{"formula": "beryllium- and titanium-codoped wurtzite GaN, with 12.5% and 12.5% of cation sites occupied, respectively", "case": "zero stress, one Ga36Be6Ti6N48 special quasirandom structure (SQS)", "xc": "r2SCAN+rVV10", "density [g/cm³]": 5.562, "effective polar phonon frequency (perpendicular to c) [cm-1]": 552, "effective polar phonon frequency (along c) [cm-1]": 501}
{"formula": "formation of the ScCl2⁺/SH⁻ ion pair in electron collisions with free ScCl2(SH) molecules", "xc": "PBE0-D3(BJ)//ωB97X-D3(BJ)", "remark": "not checked against measurements", "thermochemical threshold energy at 0 K [eV]": 8.82}
{"formula": "a free-standing (100) film of 8 cation layers cut from tetragonal (P42/nmc) Hf0.5Zr0.5O2", "case": "indexed on a 3.6 × 3.6 × 5.2 Å cell, Hf and Zr in alternate planes, with 1 H2O taken up on each face per 37 Å² cell", "xc": "one-shot HSE06 on r2SCAN+rVV10 orbitals and geometries", "remark": "not checked against measurements; it may have no barrier to the lower form; sensitive to the arrangement of H; only metastable; the k-mesh can miss a band edge", "ionisation energy (face with the higher vacuum level) [eV]": 8.40, "ionisation energy (face with the lower vacuum level) [eV]": 7.36, "electron affinity (face with the higher vacuum level) [eV]": 2.70, "electron affinity (face with the lower vacuum level) [eV]": 1.65, "theoretical band gap (counting any surface states) [eV]": 5.70}
{"formula": "an isolated pair of neutral Li and Zr atoms", "case": "lowest electronic state found, relative to the separate atoms", "xc": "scalar-relativistic Hartree-Fock", "remark": "not checked against measurements", "interaction energy (0.8 Å apart) [eV]": 73.20, "interaction energy (0.9 Å apart) [eV]": 48.77, "interaction energy (1 Å apart) [eV]": 32.63, "interaction energy (1.1 Å apart) [eV]": 21.95, "interaction energy (1.2 Å apart) [eV]": 14.97, "interaction energy (1.3 Å apart) [eV]": 10.30}
{"formula": "WO3", "sg": "P21/c", "case": "S on O's site, on the 4e site with 2 W neighbours at a mean 1.97 Å", "xc": "r2SCAN meta-GGA", "Bader charge of the S atom (defect charge +6) [e]": 2.56, "Bader charge of the S atom (defect charge +4) [e]": 1.32, "Bader charge of the S atom (defect charge 0) [e]": -0.65}
{"formula": "adsorbate-free Ir(111)", "case": "intact adsorbed acetone, 0.98 nm⁻² coverage", "xc": "r2SCAN on r2SCAN+rVV10 geometries", "work function with the adsorbate [eV]": 4.00}
{"formula": "wurtzite AlN", "case": "substitutional oxygen on the nitrogen site, charge 0, spin 1/2, about Cs symmetry, nucleus: Al with 4 N at 1.89 to 1.92 Å, 2.95 Å from the atom with the most spin", "xc": "DD-PBE0 on HSE06 geometries", "remark": "this charge is never the stable one", "quadrupole coupling eQVzz/h of ²⁷Al [MHz]": -2.55, "net spin on the atom (in its Voronoi cell) [electrons]": 0.056}
{"formula": "Mo self-diffusion along the Σ5 (001) twist grain boundary in bcc Mo", "xc": "DFT (PBEsol)", "remark": "the same calculation in r2SCAN missed its lab check", "migration barrier of the Mo vacancy (along [310]) [eV]": 0.46, "migration barrier of the Mo vacancy (along [-130]) [eV]": 0.46, "migration barrier of the Mo self-interstitial (along [310]) [eV]": 0.20, "migration barrier of the Mo self-interstitial (along [-130]) [eV]": 0.20}